DFT results

| compound | case | method | closest Si-Mo separation at the solute atom [Å] | QTAIM charge of the Si solute [e] | silicon solute atomic volume from Voronoi analysis [Å³] |
|---|---|---|---|---|---|
| Si at the Σ13 (431)[-111] STGB in bcc Mo | most stable site, one solute atom per 1.01 nm² | r²SCAN | 2.47 | -0.66 | 15.0 |